When Ag$_{2}$BiSbF$_{8}$ (I4/mmm, #139) is calculated with DFT-LDA, the electron effective mass m* is 0.48 m_0.
When the (110) face of L21 TaCo$_{2}$Al (4.2-Å-thick slab) is calculated with r²SCAN, the E$_{vac}$ − E$_{F}$ is 4.66 eV.
We ran r2SCAN+SOC on the (001) face of Ag$_{3}$Te$_{2}$ (P-42$_{1}$m, #113) (15.4-Å-thick slab) (remark: doubtful: it includes the strain energy of another functional's geometry) and found that its γ$_{surf}$ is 0.26 J m⁻².
When the (001) face of Zr$_{3}$Al$_{2}$O (P4$_{1}$32, #213) (5.5-Å-thick slab) is calculated with HSE (remark: doubtful: this k-mesh is coarse for a metal), the E$_{vac}$ − E$_{VBM}$ is 3.40 eV.
When WMn$_{2}$ (P6$_{3}$/mmc, #194) is calculated with r²SCAN, the N(E) within ~0.4 eV of E$_{F}$ is 1.216 states/eV per atom.
When the (100) surface of EuCuOSe (P4/nmm) (3.9 Å film) is calculated with GGA-PBEsol, the N(E) within ~0.2 eV of E$_{F}$ is 1.552 states/eV per atom, the spin polarisation in the vicinity of the Fermi level is 93.84 % and the maximum local spin moment is 6.208 μ_B.
When rock salt LuS (Fm-3m, #225) is calculated with HSE, the N(E) within ~0.4 eV of E$_{F}$ is 0.362 states/eV per atom.
We ran PET-MAD-S 1.6 (machine-learned potential) on a neutral Si vacancy (14-fold site) in Ti$_{2}$NbSi$_{6}$ (C222, #21) (supercell size: 36 atoms, reference: pure elements) and found that its E$_{f}$ is 2.04 eV.
When Ru$_{3}$Ir (P3m1, #156) is calculated with r²SCAN (remark: doubtful: the k-mesh, or the interpolation on it, may be too coarse), the N(E) within ~0.4 eV of E$_{F}$ is 0.801 states/eV per atom.
When Mg$_{6}$RhAg (I4/mmm, #139) is calculated with r²SCAN, the unit-cell edge length a is 4.592 Å, the c is 14.54 Å, the volumetric mass density is 3.862 g/cm^3, the ⟨d$_{NN}$⟩ is 2.828 Å and the shortest interatomic distance d$_{min}$ is 2.751 Å.
When the (10-10) face of Al$_{5}$Si (P-62m, #189) (16.9-Å-thick slab) is calculated with DFT-LDA, the γ$_{surf}$ is 1.10 J m⁻².
We ran HSE on a neutral Ni-on-P antisite in Ti5Ni4P4 (P-1) (26-atom cell) and found that its N(E) within ~0.4 eV of E$_{F}$ is 0.494 states/eV per atom.
We ran GGA-PBEsol on a neutral Rh vacancy in Mn2RhGa (F-43m) (32-atom cell, from the pure elements) (remark: not the ground state; doubtful) and found that its E$_{f}$ is -2.57 eV.
We ran r2SCAN+D3(BJ)-ATM on the (101) surface of Ca3Ga2O6 (I4/mmm) (7.4 Å film) and found that its conduction band minimum below the vacuum level is 3.09 eV.
When V2PdNi (Cmmm) is calculated with MACE-MPA-0 (machine-learned potential), the C44 is 111.7 GPa, the Voigt-Reuss-Hill Poisson ratio ν$_{VRH}$ is 0.302, the longitudinal wave velocity of the polycrystalline aggregate is 6.008 km/s, the transverse acoustic velocity v$_{T}$ in polycrystalline form is 3.200 km/s and the Debye characteristic temperature from elastic data is 451.2 K.
When a neutral Ni vacancy (site 2 of 2) in CsNiF$_{3}$ (R3m, #160) (30 atoms per supercell) is calculated with GGA-PBEsol (remark: doubtful: the moment doesn't fit the electron count, so bands are partly filled on this k-mesh), the M$_{tot}$ per cell is 3.723 μ_B and the maximum local spin moment is 1.895 μ_B.
When the (11-20) surface of YPd2ZnGa2 (P-3m1) (8.5 Å film) is calculated with optPBE-vdW (remark: doubtful), the N(E) within ~0.2 eV of E$_{F}$ is 0.487 states/eV per atom.
When Hf$_{2}$Ti$_{4}$PdSb (Pm, #6) is calculated with LAK (remark: doubtful: it includes the strain energy of another functional's geometry), the E$_{form}$ is -0.23 eV atom⁻¹.
When FeIrMnGa (F-43m, #216) is calculated with OFR2, the N(E) within ~0.4 eV of E$_{F}$ is 0.741 states/eV per atom, the spin polarisation in the vicinity of the Fermi level is -32.12 % and the maximum local spin moment is 3.130 μ_B.
We ran HSE on CaCu2Al2 (P4/nmm) and found that its calculated electronic band gap is 0.00 eV.
When a neutral F vacancy (next to 1 Ag, 1 F and 2 Ni) in Ni$_{2}$AgZnF$_{8}$ (Cmmm, #65) (24 atoms per supercell) is calculated with HISS (remark: not the ground state), the M$_{tot}$ per cell is 7 μ_B and the maximum local spin moment is 1.806 μ_B.
We ran GGA-PBEsol on the (11-20) face of Ru (R-3m, #166) (6.7-Å-thick slab) and found that its E$_{vac}$ − E$_{F}$ is 4.58 eV. Measurements on Ru (hcp, P63/mmc) find a work function of 4.71 eV (298 K).
When Cu-site Au in Pt$_{2}$CuAl (P4/mmm, #123) (sublattice concentration 1/8) is calculated with r²SCAN, the substitutional energy is 0.86 eV.
We ran TASK on Ba2Sc2Au2TeSe5 (Pm) and found that its calculated electronic band gap is 1.11 eV.